First-principles data

At the r2SCAN level, Au2Ag3 (space group Immm) (+3.6% shear strain between [010] and [100]) shows a mean nearest-neighbour distance of 2.873 Å, a shortest Ag nearest-neighbour distance of 2.872 Å and a distance from Ag to its farthest first-shell neighbor of 2.957 Å.

At the PBEsol level, Na₂KAsO₄ (space group No. 23) (in the KAg₂AsO₄ lattice) shows a mean nearest-neighbour distance of 2.017 Å and a mean distance d_avg of the 4 nearest atoms from the Na site of 2.318 Å.